## Au2Ti (I4/mmm)
DFT (r2SCAN) results
density ρ: 14.48 g/cc
E_compound − E_competing phases: -61 meV per atom
crystal binding energy relative to isolated atoms: 4.30 eV/atom
N(EF): 0.41 per eV per atom

## La10Si8O3 (P6/mmm)
DFT (r2SCAN) results
density ρ: 5.65 g/cc
E_compound − E_competing phases: 8 meV per atom
crystal binding energy relative to isolated atoms: 5.54 eV/atom
N(EF): 0.50 per eV per atom

## Sc5As2S (Pnma)
r²SCAN+rVV10 results
density ρ: 4.50 g/cc
E_compound − E_competing phases: 3 meV per atom
crystal binding energy relative to isolated atoms: 5.17 eV/atom
N(EF): 0.63 per eV per atom

## Ti36Be (P-3m1), no spin
DFT (r2SCAN) results
density ρ: 4.53 g/cc
crystal binding energy relative to isolated atoms: 4.60 eV/atom
N(EF): 0.817 per eV per atom

## TbRhSn (P-62m)
DFT (r2SCAN) results
density ρ: 10.04 g/cc
E_compound − E_competing phases: -67 meV per atom
N(EF): 0.67 per eV per atom

## BC7Hf8 (Fm-3m), spin-restricted
DFT (r2SCAN) results
density ρ: 12.49 g/cc
crystal binding energy relative to isolated atoms: 7.94 eV/atom
N(EF): 0.18 per eV per atom

## Ir8NSi4Y8 (P-1), spin-restricted
DFT (r2SCAN) results
density ρ: 9.63 g/cc
crystal binding energy relative to isolated atoms: 6.39 eV/atom
N(EF): 0.512 per eV per atom

## CuGaY (Pnma)
DFT (r2SCAN) results
density ρ: 6.54 g/cc
E_compound − E_competing phases: -28 meV per atom
crystal binding energy relative to isolated atoms: 4.20 eV/atom
N(EF): 0.51 per eV per atom

## AlRuSc (Cmcm)
DFT (r2SCAN) results
density ρ: 5.77 g/cc
E_compound − E_competing phases: 51 meV per atom
crystal binding energy relative to isolated atoms: 5.28 eV/atom
N(EF): 0.70 per eV per atom

## SnP2S6 (R3)
r²SCAN+rVV10 results
density ρ: 3.04 g/cc
E_compound − E_competing phases: -48 meV per atom
crystal binding energy relative to isolated atoms: 3.60 eV/atom

## N4YZr5 (C2/m)
DFT (PBEsol) results
density ρ: 6.75 g/cc
N(EF): 0.47 per eV per atom

## Bi7RhSb24Se48 (Cm)
r²SCAN+rVV10 results
density ρ: 6.07 g/cc
E_compound − E_competing phases: 41 meV per atom
crystal binding energy relative to isolated atoms: 3.05 eV/atom

## SbYZr (I4/mmm)
DFT (r2SCAN) results
density ρ: 6.57 g/cc
E_compound − E_competing phases: 15 meV per atom
crystal binding energy relative to isolated atoms: 5.06 eV/atom
N(EF): 0.92 per eV per atom

## MgO4W (Cmmm)
DFT (r2SCAN) results
density ρ: 6.81 g/cc
E_compound − E_competing phases: 149 meV per atom
crystal binding energy relative to isolated atoms: 6.01 eV/atom
experimental value: MgO4W (P2/c): density 6.89 g/cm³

## Cu5P3Sr (Cmcm)
DFT (r2SCAN) results
density ρ: 6.11 g/cc
E_compound − E_competing phases: -5 meV per atom
crystal binding energy relative to isolated atoms: 3.92 eV/atom
N(EF): 0.35 per eV per atom

## Ba2Ga5Pt3 (Ibam)
DFT (r2SCAN) results
density ρ: 9.51 g/cc
E_compound − E_competing phases: 30 meV per atom
crystal binding energy relative to isolated atoms: 4.32 eV/atom
N(EF): 0.40 per eV per atom

## Sb3Zr5 (P6_3/mcm)
r²SCAN+rVV10 results
density ρ: 7.63 g/cc
E_compound − E_competing phases: 20 meV per atom
crystal binding energy relative to isolated atoms: 5.58 eV/atom
N(EF): 0.70 per eV per atom

## Ba3Ga2Pt (C2/c)
DFT (r2SCAN) results
density ρ: 6.21 g/cc
E_compound − E_competing phases: 29 meV per atom
crystal binding energy relative to isolated atoms: 3.54 eV/atom
N(EF): 0.44 per eV per atom

## Au2S2SnTe (Imm2)
r²SCAN+rVV10 results
density ρ: 7.42 g/cc
E_compound − E_competing phases: 230 meV per atom
crystal binding energy relative to isolated atoms: 3.35 eV/atom

## GeO3Tl2 (Cmc2_1)
DFT (r2SCAN) results
density ρ: 7.79 g/cc
E_compound − E_competing phases: 21 meV per atom
crystal binding energy relative to isolated atoms: 4.05 eV/atom

## Al5Ir (I4/mcm)
DFT (r2SCAN) results
density ρ: 5.45 g/cc
E_compound − E_competing phases: 10 meV per atom
crystal binding energy relative to isolated atoms: 4.67 eV/atom
N(EF): 0.26 per eV per atom

## Al15FeGe16O48 (P312)
DFT (r2SCAN) results
density ρ: 4.23 g/cc
E_compound − E_competing phases: 27 meV per atom
crystal binding energy relative to isolated atoms: 5.62 eV/atom

## CrIn17Mo3O36 (P1)
DFT (r2SCAN) results
density ρ: 6.85 g/cc
E_compound − E_competing phases: 43 meV per atom
crystal binding energy relative to isolated atoms: 4.76 eV/atom

## Pd5GeSb (P4/mmm)
DFT (r2SCAN) results
density ρ: 10.62 g/cc
E_compound − E_competing phases: 17 meV per atom
crystal binding energy relative to isolated atoms: 4.30 eV/atom
N(EF): 0.38 per eV per atom

## GaO6Sm3 (Cmc2_1)
hybrid DFT (HSE06) results
density ρ: 7.20 g/cc
E_compound − E_competing phases: -13 meV per atom

## Ba2ErO3Br (P4/nmm), no spin
DFT (r2SCAN) results
density ρ: 6.44 g/cc

## ordered Zr0.75Ti0.25Zn (P4/mmm)
DFT (r2SCAN) results
density ρ: 6.89 g/cc
E_compound − E_competing phases: 14 meV per atom
crystal binding energy relative to isolated atoms: 3.74 eV/atom
N(EF): 0.20 per eV per atom

## Mg31ZnO32 (Pm-3m)
r²SCAN0 results
density ρ: 3.79 g/cc
E_compound − E_competing phases: 3 meV per atom

## Cu2GeSSe2 (Imm2)
DFT (r2SCAN) results
density ρ: 5.26 g/cc
E_compound − E_competing phases: 32 meV per atom
N(EF): 0.15 per eV per atom

## CuAu6Zn2 (P42/mnm)
DFT (r2SCAN) results
density ρ: 15.85 g/cc
E_compound − E_competing phases: 2 meV per atom
crystal binding energy relative to isolated atoms: 3.18 eV/atom
N(EF): 0.27 per eV per atom

## Ga2PdY (Cmcm)
DFT (r2SCAN) results
density ρ: 7.58 g/cc
E_compound − E_competing phases: -22 meV per atom
crystal binding energy relative to isolated atoms: 4.33 eV/atom
N(EF): 0.38 per eV per atom

## α-B3BiO6
DFT (r2SCAN) results
density ρ: 4.93 g/cc
E_compound − E_competing phases: 12 meV per atom
crystal binding energy relative to isolated atoms: 6.09 eV/atom
experimental value: density 4.9 g/cm³